## InGaS2Se [Cmc21], -1.5% uniaxial strain along [010]
DFT (LDA) results
remark: without LO-TO splitting
highest zone-center phonon frequency: 384 cm-1